First-principles data

Compound  Functional  PBEsol energy gap between non-f states at the valency found in the Hubbard-I limit [eV]
CrB-type YbSi  PBEsol  0.0